Crystal, System, Method, Slab thickness between the outermost non-H nuclei [Å], Smallest separation between two non-hydrogen atoms [Å]
zinc-blende SiGe(110), "H-passivated thin film, t = 21.5 Å", PBEsol, 19.58, 2.389
hexagonal-diamond Ge(0001), "H-passivated thin film, t = 13.4 Å", PBE, 10.75, 2.476